Simulation summary

Task: estimate the r2SCAN+rVV10 result for a single GeS sheet adopting the SnS crystal structure (at -1% biaxial strain, uniform polarization reversal at fixed lattice, s is the path length over all atoms) (remark: not checked against measurements; the gap closes away from the polar form, so it's sensitive to the k-mesh).
Answer: energy relative to the start at s = 0.17 Å 50.3 meV per 4-atom cell, energy relative to the start at s = 0.4 Å 326.8 meV per 4-atom cell, energy relative to the start at s = 0.68 Å 573.6 meV per 4-atom cell, energy relative to the start at s = 1.08 Å 297.0 meV per 4-atom cell and energy relative to the start at s = 1.43 Å 253.2 meV per 4-atom cell